Computed values

| formula | space group | case | theory | remark | result |
|---|---|---|---|---|---|
| tetragonal SrTiO3 | I4/mcm | Ir on Ti's site, net spin 1 μB at charge 0 and 0 μB at charge -1 | DD-r2SCAN | depends on the cell's size; may include a distortion of the host itself; such values missed their lab check | FWHM at 0 K of the luminescence from electron capture by a centre of charge 0 0.52 eV |
| the reaction TiBr4* + SiI3* → TiBr3* + SiBrI3* on Si-terminated C49-TiSi2(021) (axes a < c < b) | - | - | harmonic transition-state theory on optB88-vdW//rev-vdW-DF2 | the same calculation in rev-vdW-DF2 missed its lab check on barriers; the surface itself rearranges; close to its periodic image, so may depend on the cell's size; only an estimate, as no saddle converged; further bonds break past the saddle | log10 of the reverse rate constant in s⁻¹ at 300 °C, per site at unit coverages 6.8 |